{"compound": "Ba4Mn4SbO3(PO4)(P2O7)3", "space_group": "P1", "method": "r2SCAN+U", "total magnetic moment per atom [μB/atom]": 0.00}
{"compound": "K3LaIrO6", "space_group": "R-3c", "method": "r2SCANh", "total magnetic moment per atom [μB/atom]": 0.00}